DFT results

Within r2SCAN+rVV10, Tl substituting for Pb in a sheet of PbZnSeTe (1 in 9) (remark: doubtful: the moment doesn't fit the electron count, so bands are partly filled on this k-mesh) is found to have a net magnetic moment of the simulation cell (spin only) of 0.500 μ_B and a maximum local spin moment of 0.071 μ_B.
Within SCAN+rVV10, the neutral Ni vacancy (VNi) (site 1 of 2) in rhombohedral LiNi2IO6 [R3] (40-atom simulation cell) is found to have a net magnetic moment of the simulation cell (spin only) of 0.000 μ_B and a maximum local spin moment of 1.686 μ_B.